DFT results

Formula, Method, Remark, Result
single Mg adatom at a close-packed step on the Al(100) surface, transition-state theory on RPBE with r2SCAN+rVV10's prefactor, the same calculation in r2SCAN+rVV10 missed its lab check on barriers, terrace hopping rate per path at 25 °C 1.8e+06 s⁻¹; terrace hopping rate per path at 100 °C 3.8e+07 s⁻¹; terrace hopping rate per path at 250 °C 1.3e+09 s⁻¹; terrace hopping rate per path at 400 °C 8.7e+09 s⁻¹
"Cr/Au(111) (single adatom, B step, triangular microfacet)", transition-state theory on RPBE with r2SCAN+rVV10's prefactor, the same calculation in r2SCAN+rVV10 missed its lab check on barriers, terrace hopping rate per path at 25 °C 6.9e+10 s⁻¹
a single Mg adatom at a B step (with a triangular microfacet) of Hf(0001), transition-state theory on PBEsol, the same calculation in r2SCAN+rVV10 missed its lab check on barriers, terrace hopping rate per path at 25 °C 3.2e+10 s⁻¹; terrace hopping rate per path at 100 °C 8e+10 s⁻¹
"Ni/Pd(111) (single adatom, B step, triangular microfacet)", transition-state theory on r2SCAN+rVV10 with PBEsol's prefactor, this method missed its lab check on barriers; the slab's magnetism may be an artefact, terrace hopping rate per path at 25 °C 4.2e+09 s⁻¹; terrace hopping rate per path at 100 °C 1.6e+10 s⁻¹; terrace hopping rate per path at 250 °C 6.8e+10 s⁻¹
"Pt/Ti(0001) (single adatom, B step, triangular microfacet)", transition-state theory on RPBE with PBEsol's prefactor, the same calculation in r2SCAN+rVV10 missed its lab check on barriers, terrace hopping rate per path at 25 °C 2e+09 s⁻¹; terrace hopping rate per path at 100 °C 8.1e+09 s⁻¹; terrace hopping rate per path at 250 °C 4e+10 s⁻¹; terrace hopping rate per path at 400 °C 9.7e+10 s⁻¹
lone Zn adatom at a square-microfaceted A step on Ag(111), transition-state theory on RPBE with r2SCAN+rVV10's prefactor, "the same calculation in r2SCAN+rVV10 missed its lab check on barriers; only a scale, as the barrier is under 3 kT", terrace hopping rate per path at 25 °C 2.6e+11 s⁻¹; terrace hopping rate per path at 100 °C 3.7e+11 s⁻¹; terrace hopping rate per path at 250 °C 5.5e+11 s⁻¹; terrace hopping rate per path at 400 °C 6.9e+11 s⁻¹
single W adatom at a close-packed step on the V(110) surface, transition-state theory on PBEsol, "the same calculation in r2SCAN+rVV10 missed its lab check on barriers; the adatom is metastable, as it's lower once it enters or rearranges the surface", terrace hopping rate per path at 25 °C 8.4e+06 s⁻¹; terrace hopping rate per path at 100 °C 9.7e+07 s⁻¹; terrace hopping rate per path at 250 °C 1.6e+09 s⁻¹; terrace hopping rate per path at 400 °C 7.4e+09 s⁻¹